Q: What does r2SCAN+rVV10 give for a-Ga2O3–SiO2–WO3–ZnO (19 mol% Ga2O3, 33.3 mol% SiO2, 23.8 mol% WO3, 23.8 mol% ZnO) (remark: a learned potential made the glass)?
A: The harmonic heat capacity at 100 K is 0.199 J/(g K), the harmonic heat capacity at 150 K is 0.287 J/(g K), the harmonic heat capacity at 200 K is 0.355 J/(g K), the harmonic heat capacity at 250 K is 0.409 J/(g K), the harmonic heat capacity at room temperature is 0.452 J/(g K) and the harmonic heat capacity at 400 K is 0.512 J/(g K).

Q: What does r2SCAN+rVV10 give for a-SiO2-P2O5 (molar ratio 95.8:4.2) (remark: a learned potential made the glass)?
A: The harmonic heat capacity at 500 K is 0.967 J/(g K) and the harmonic heat capacity at 600 K is 1.03 J/(g K).

Q: What does r2SCAN+rVV10 give for a-La2O3-ZrO2 (molar ratio 65.3:34.7) (remark: a learned potential made the glass)?
A: The harmonic heat capacity at 500 K is 0.393 J/(g K) and the harmonic heat capacity at 600 K is 0.401 J/(g K).

Q: What does r2SCAN+rVV10 give for amorphous Si62B38 oxynitride with 30% N (remark: a learned potential made the glass; the cells have voids)?
A: The harmonic heat capacity at 100 K is 0.243 J/(g K), the harmonic heat capacity at 150 K is 0.398 J/(g K), the harmonic heat capacity at 200 K is 0.536 J/(g K), the harmonic heat capacity at 250 K is 0.657 J/(g K), the harmonic heat capacity at room temperature is 0.762 J/(g K) and the harmonic heat capacity at 400 K is 0.928 J/(g K).